First-principles data

With WC, we obtain for a (1 1 0) slab of ordered KCl0.5Br0.5 (P4/mmm) (13.1 Å film) an E_vac − E_CBM of 1.51 eV.